Simulation summary

| Compound | Symmetry | Case | Functional | Remark | Maximum zone-center phonon frequency (no LO-TO splitting) [cm^-1] |
|---|---|---|---|---|---|
| BrHg₂I | P4₂cm | - | rVV10 | without LO-TO splitting | 127 |
| B19 PdTi | Pmma | biaxial ε∥ = +1.2%, (100) plane | BEEF-vdW | without LO-TO splitting | 229 |
| Ca4PSbO | I4mm | - | SevenNet-0 (machine-learned potential) | without LO-TO splitting | 304 |
| Si₇Sn₃ | I4̄m2 | using the Ge₃Si₇ cell parameters | GFN1-xTB (tight binding) | without LO-TO splitting | 541 |